| Crystal | Space group | System | Functional | Remark | Result |
|---|---|---|---|---|---|
| Sc/Nb co-doped tetragonal ZrO2 (P42/nmc) with 3.12% Sc and 3.12% Nb on the cation sites | - | fully relaxed, single Zr30ScNbO64 SQS | LDA | the same calculation in r2SCAN+rVV10 missed its lab check | energy relative to the polar orthorhombic Pca2_1 phase 11.4 meV per formula unit |
| a-InGaZnO4 model prepared by cooling at 270 K/ps | - | In atom (neighbours O at 2.02, 2.12, 2.18, 2.27, 2.28 and 2.30 Å; nearest metal In at 3.00 Å), pristine, quenched model 3 | HSE06 ΔSCF on r²SCAN geometries | not checked against measurements; a learned potential made the glass | XPS chemical shift ΔEb of the In 3d level relative to its mean in the defect-free film -0.29 eV |
| the gas-phase reaction MoCl5(NH2Me) → MoCl5 + MeNH2 | - | - | PBE0-D3(BJ) | - | interatomic distance from molybdenum to the nitrogen atom of the leaving ligand in the reactant 2.295 Å; sum of Wiberg-Mayer bond orders to the leaving ligand 0.38; relaxed force constant of the cleaved bond, before cleavage 107 N/m; Bader charge of the leaving ligand in the reactant 0.18 e; vertical electronic dissociation energy (unrelaxed fragments) 169 kJ mol⁻¹ |
| HfO2 in the centrosymmetric orthorhombic Pbcn structure with lanthanum and gadolinium substituting for 3.12% and 3.12% of the cations, respectively, and charge-balancing vacancies at 1.56% of the oxygen positions | - | fully relaxed, single Hf30LaGdO63 SQS | r²SCAN+rVV10 | - | V per cation 36.58 Å^3 |
| the gas-phase dissociative electron attachment e⁻ + GaClBr → GaCl⁻ + Br | - | - | PBE0-D3(BJ)//ωB97X-D3(BJ) | not checked against measurements | 0 K thermochemical threshold energy 1.34 eV |
| the gas-phase reaction BCl2I → BClI + Cl | - | - | PBE0-D3(BJ) | - | interatomic distance from boron to the chlorine atom of the leaving ligand in the reactant 1.735 Å; sum of Wiberg-Mayer bond orders to the leaving ligand 1.23; relaxed force constant of the cleaved bond, before cleavage 360 N/m; Bader charge of the leaving ligand in the reactant -0.69 e; vertical electronic dissociation energy (unrelaxed fragments) 492 kJ mol⁻¹ |
| (2×1) Si(001) with H termination everywhere else | - | band of the wag of SiH2 bonded to Cl and Ge (one mode per cell) at the reacting site after the step SiH2Cl2(g) → SiH2Cl* + Cl* (at the two atoms of one dimer (bare Si and bare Ge)), slab model with a cell area of 2.4 nm² | GGA-PBEsol | not checked against measurements; the product may have lower forms | per-cell infrared absorption intensity for light polarized normal to the surface 130 km/mol |
| amorphous In-Ga oxide (In:Ga = 2:1) | - | O atom (bonded to 3 In and 1 Ga; 2.09 Å from the defect) at interstitial H (charge -1; as a hydroxyl; nearest metals In at 2.4 Å, In at 2.5 Å, In at 2.6 Å, Ga at 2.8 Å and In at 3.1 Å) | HSE06 on r²SCAN geometries | such values missed their lab check; a learned potential made the glass; the structure isn't a minimum in HSE06; it may ionize in a larger cell; metals trap two of the electrons, and in HSE06 such forms are almost never as stable as charge +1 | electric quadrupole coupling constant C_Q of the O-17 nucleus 3.52 MHz |
| tetragonal rutile O2Sn | - | Pb_Sn | HSE | a further charge may be stable | only stable charge state 0.00 e |
| SiI3OCH3(a) → CH3O(a) + SiI3(a) at the Si-terminated TaSi2(10-12) surface | - | - | harmonic transition-state theory on optB88-vdW//rev-vdW-DF2 | the same calculation in rev-vdW-DF2 missed its lab check on barriers; the path may rise further; only an estimate, as no saddle converged; further bonds break past the saddle | log10 of the forward rate constant in s⁻¹ at 200 °C 8.3; log10 of the forward rate constant in s⁻¹ at 300 °C 8.9; log10 of the forward rate constant in s⁻¹ at 400 °C 9.4; log10 of the backward rate constant in site⁻¹ s⁻¹ at 300 °C and unit coverages -1.7; log10 of the reactive sticking probability at 300 °C -2.8 |
| In-Ga-O in the amorphous phase (In:Ga at. ratio 1:5) | - | O atom (bonded to 1 In and 2 Ga; to 2 In and 2 Ga without the defect; 3.30 Å from the defect) at interstitial H (charge +1; as a hydroxyl; nearest metals Ga at 2.4 Å, Ga at 2.6 Å, In at 2.7 Å, Ga at 2.9 Å and Ga at 3.6 Å) | HSE06 on r²SCAN geometries | such values missed their lab check; a learned potential made the glass; the sign means little, as η is near 1 | electric quadrupole coupling constant C_Q of the O-17 nucleus -3.63 MHz |
| rutile O2Ti | - | N_O, Δμi = 0 for all elements, relative to the elemental phases | rev-vdW-DF2 with HSE06 band edges | not checked against measurements | formation energy with the Fermi level at midgap 4.39 eV; defect charge state q (EF at midgap) -1 e |
| gas-phase dissociation SnMe3F⁻ → SnMe3⁻ + F | - | - | ωB97M-V//ωB97X-D3(BJ) | not checked against measurements; the ion is at best metastable; a dipole-bound anion wouldn't show in this basis | dissociation energy D_0 3.57 eV |
| gas-phase reaction Li(NEt2) → Li(NHEt) + C2H4 | - | - | ωB97M-V//PBE0-D3(BJ) | not checked against measurements | ΔH_298K for the reaction 84.4 kJ mol⁻¹; free energy change ΔG for the reaction at 298 K, 1 bar 35 kJ mol⁻¹; free energy change ΔG for the reaction at 500 K, 1 bar 1 kJ mol⁻¹; free energy change ΔG for the reaction at 700 K, 1 bar -33 kJ mol⁻¹ |
| Pd2Si | P-62m, #189 | (10-11) face, outer planes as cut: Si/Pd/Pd/Pd at depths of 0.0/0.2/0.7/1.0 Å | r²SCAN+rVV10//rev-vdW-DF2 | not checked against measurements | surface energy per unit area (at mid-range chemical potentials) 2.00 J m⁻² |
| fivefold site on the (01-12) surface of GaF3 | - | reaction Ga* + F* + Hhfac(g) → Ga(hfac)* + HF(g) at a top Ga atom (originally bonded to 5 F), in-plane supercell area: 2.01 nm2 | HSE06-D3(BJ)//r²SCAN+rVV10 | not checked against measurements | ligand uptake energy (negative = exothermic) -0.70 eV |